DFT results

InGaZnO4 (space group P2/m), Li-Li pair (Li_Zn–Li_Zn), with its cations ordered, net spin 1 μB at charge -1 and 0 μB at charge -2 | HISS (remark: the pair isn't bound at some charges; such values missed their lab check) | structural relaxation energy of the q = -1 state from the atomic positions of the q = -2 state 1.66 eV | dimensionless Huang–Rhys coupling constant S for the defect relaxing in charge state -1 from its charge -2 geometry 60 | accepting-mode phonon energy ħΩ for charge state -1, along the -1/-2 configuration coordinate 25 meV | structural relaxation energy of the q = -2 state from the atomic positions of the q = -1 state 1.77 eV | dimensionless Huang–Rhys coupling constant S for the defect relaxing in charge state -2 from its charge -1 geometry 48 | accepting-mode phonon energy ħΩ for charge state -2, along the -1/-2 configuration coordinate 34 meV
monoclinic HfO2 (space group P21/c), Al on Hf's site next to a vacancy of O, on the O site with 4 Hf neighbours at a mean 2.20 Å, net spin 1 μB at charge 0 and 0 μB at charge -1, in a metastable form at charge 0 | HSE06 hybrid DFT (remark: such values missed their lab check) | structural relaxation energy of the q = 0 state from the atomic positions of the q = -1 state 1.01 eV | dimensionless Huang–Rhys coupling constant S for the defect relaxing in charge state 0 from its charge -1 geometry 30 | accepting-mode phonon energy ħΩ for charge state 0, along the 0/-1 configuration coordinate 28 meV | structural relaxation energy of the q = -1 state from the atomic positions of the q = 0 state 0.99 eV | dimensionless Huang–Rhys coupling constant S for the defect relaxing in charge state -1 from its charge 0 geometry 29 | accepting-mode phonon energy ħΩ for charge state -1, along the 0/-1 configuration coordinate 28 meV
monoclinic ZrO2 (space group P2_1/c), Pt substitutional on Zr (Pt_Zr), net spin 0 μB at charge -2 and 1 μB at charge -3 | DD-r2SCAN (remark: one charge is never the lowest (negative U); from an extrapolated curve; such values missed their lab check) | structural relaxation energy of the q = -3 state from the atomic positions of the q = -2 state 1.29 eV | dimensionless Huang–Rhys coupling constant S for the defect relaxing in charge state -3 from its charge -2 geometry 30
Si, Ce substitutional (Ce_Si) | r2SCAN with HSE06 band edges (remark: not converged with the cell's size; a charge may not be stable; not checked against measurements) | d_FC (hole capture, initial charge state 0) 0.17 eV | mean phonon energy ħω for hole capture at q = 0 28 meV | Huang–Rhys factor (lower bound) for hole capture in the 0 charge state 6.1 | classical energy barrier for hole capture by multiphonon emission at charge 0 0.33 eV | PL band width W(300 K) for hole capture by the 0 state 0.23 eV
ZrSiO4 (space group I41/amd), N on O's site, net spin 1 μB at charge 0 and 0 μB at charge -1 | HISS (remark: such values missed their lab check) | structural relaxation energy of the q = 0 state from the atomic positions of the q = -1 state 1.37 eV | dimensionless Huang–Rhys coupling constant S for the defect relaxing in charge state 0 from its charge -1 geometry 28 | accepting-mode phonon energy ħΩ for charge state 0, along the 0/-1 configuration coordinate 43 meV | structural relaxation energy of the q = -1 state from the atomic positions of the q = 0 state 1.34 eV | dimensionless Huang–Rhys coupling constant S for the defect relaxing in charge state -1 from its charge 0 geometry 26 | accepting-mode phonon energy ħΩ for charge state -1, along the 0/-1 configuration coordinate 46 meV
CdTe, Ni substitutional on Cd (Ni_Cd), net spin 2 μB at charge 0 and 1 μB at charge -1 | r2SCAN meta-GGA (remark: such values missed their lab check) | structural relaxation energy of the q = 0 state from the atomic positions of the q = -1 state 0.15 eV | dimensionless Huang–Rhys coupling constant S for the defect relaxing in charge state 0 from its charge -1 geometry 16 | accepting-mode phonon energy ħΩ for charge state 0, along the 0/-1 configuration coordinate 8 meV | structural relaxation energy of the q = -1 state from the atomic positions of the q = 0 state 0.15 eV | dimensionless Huang–Rhys coupling constant S for the defect relaxing in charge state -1 from its charge 0 geometry 15 | accepting-mode phonon energy ħΩ for charge state -1, along the 0/-1 configuration coordinate 8 meV
hexagonal La2O3, O interstitial (O_i), net spin 0 μB at charge 0 and 1 μB at charge -1, in a metastable form at charge 0 | HISS (remark: a lower electronic state was found; one charge is never the lowest (negative U); from an extrapolated curve; such values missed their lab check) | structural relaxation energy of the q = -1 state from the atomic positions of the q = 0 state 4.79 eV
diamond-cubic Ge (space group Fd-3m), Bi on Ge's site next to S on Ge's site, net spin 1 μB at charge 0 and 0 μB at charge -1 | DD-r2SCAN (remark: it has rearranged away from the named sites; one charge is never the lowest (negative U); from an extrapolated curve; such values missed their lab check) | structural relaxation energy of the q = -1 state from the atomic positions of the q = 0 state 0.33 eV | dimensionless Huang–Rhys coupling constant S for the defect relaxing in charge state -1 from its charge 0 geometry 28
AlN, H-Mg pair (H_i–Mg_Al), net spin 0 μB at charge 0 and 1 μB at charge -1, in a metastable form at charge -1 | r2SCAN meta-GGA (remark: one charge is never the lowest (negative U); such values missed their lab check) | structural relaxation energy of the q = 0 state from the atomic positions of the q = -1 state 3.54 eV
bixbyite In2O3, H-N pair (H_i–N_O), net spin 0 μB at charge +2 and 1 μB at charge +1, in a metastable form at charge +2 | DD-r2SCAN (remark: one charge is never the lowest (negative U); a lower electronic state was found; from an extrapolated curve; such values missed their lab check) | structural relaxation energy of the q = +1 state from the atomic positions of the q = +2 state 3.90 eV
beta-Si3N4 (space group P63/m), C on Si's site next to Hf on Si's site, net spin 1 μB at charge -1 and 0 μB at charge -2 | HSE06 hybrid DFT (remark: it has rearranged away from the named sites; such values missed their lab check) | structural relaxation energy of the q = -1 state from the atomic positions of the q = -2 state 3.03 eV | structural relaxation energy of the q = -2 state from the atomic positions of the q = -1 state 1.69 eV
HfZrO4 (space group Pc), Y on Zr's site next to a vacancy of O, on the O site with 1 Hf + 2 Zr neighbours at a mean 2.11 Å, net spin 1 μB at charge -2 and 0 μB at charge -3 | DD-r2SCAN (remark: one charge is never the lowest (negative U); the pair isn't bound at some charges; such values missed their lab check) | structural relaxation energy of the q = -2 state from the atomic positions of the q = -3 state 0.95 eV | dimensionless Huang–Rhys coupling constant S for the defect relaxing in charge state -2 from its charge -3 geometry 38 | accepting-mode phonon energy ħΩ for charge state -2, along the -2/-3 configuration coordinate 19 meV | structural relaxation energy of the q = -3 state from the atomic positions of the q = -2 state 0.80 eV | dimensionless Huang–Rhys coupling constant S for the defect relaxing in charge state -3 from its charge -2 geometry 29 | accepting-mode phonon energy ħΩ for charge state -3, along the -2/-3 configuration coordinate 20 meV
bixbyite Y2O3, N substitutional on O (N_O), net spin 1 μB at charge 0 and 0 μB at charge -1 | HSE06 hybrid DFT (remark: such values missed their lab check) | structural relaxation energy of the q = 0 state from the atomic positions of the q = -1 state 1.07 eV | dimensionless Huang–Rhys coupling constant S for the defect relaxing in charge state 0 from its charge -1 geometry 25 | accepting-mode phonon energy ħΩ for charge state 0, along the 0/-1 configuration coordinate 37 meV | structural relaxation energy of the q = -1 state from the atomic positions of the q = 0 state 1.10 eV | dimensionless Huang–Rhys coupling constant S for the defect relaxing in charge state -1 from its charge 0 geometry 25 | accepting-mode phonon energy ħΩ for charge state -1, along the 0/-1 configuration coordinate 38 meV
rutile SnO2 (space group P42/mnm), C on O's site, net spin 1 μB at charge +5 and 0 μB at charge +4, in a metastable form at charge +4 | HSE06 hybrid DFT (remark: it has rearranged away from the named sites; one charge is never the lowest (negative U); the same atoms are lower as another defect; an unsure charge correction; from an extrapolated curve; such values missed their lab check) | structural relaxation energy of the q = +4 state from the atomic positions of the q = +5 state 0.69 eV | dimensionless Huang–Rhys coupling constant S for the defect relaxing in charge state +4 from its charge +5 geometry 28
2H-WSe2 (space group P63/mmc), Cl on Se's site, net spin 0 μB at charge +1 and 1 μB at charge 0 | DD-r2SCAN (remark: from an extrapolated curve; such values missed their lab check) | structural relaxation energy of the q = 0 state from the atomic positions of the q = +1 state 0.16 eV | dimensionless Huang–Rhys coupling constant S for the defect relaxing in charge state 0 from its charge +1 geometry 11
zinc-blende Si0.5Ge0.5 (space group F-43m), vacancy-P pair (V_Ge–P_Si), an ordered alloy, net spin 0 μB at charge -1 and 1 μB at charge -2 | HSE06 hybrid DFT (remark: the same atoms are lower as another defect; such values missed their lab check) | structural relaxation energy of the q = -1 state from the atomic positions of the q = -2 state 0.15 eV | dimensionless Huang–Rhys coupling constant S for the defect relaxing in charge state -1 from its charge -2 geometry 9.9 | accepting-mode phonon energy ħΩ for charge state -1, along the -1/-2 configuration coordinate 15 meV | structural relaxation energy of the q = -2 state from the atomic positions of the q = -1 state 0.11 eV | dimensionless Huang–Rhys coupling constant S for the defect relaxing in charge state -2 from its charge -1 geometry 9.0 | accepting-mode phonon energy ħΩ for charge state -2, along the -1/-2 configuration coordinate 12 meV